- CCHCO(ads) on Ir(100): optB88-vdW//rev-vdW-DF2 (remark: the same calculation in rev-vdW-DF2 missed its lab check) E_f [CH4(g)/H2O(g)/H2(g) reference] 3.43 eV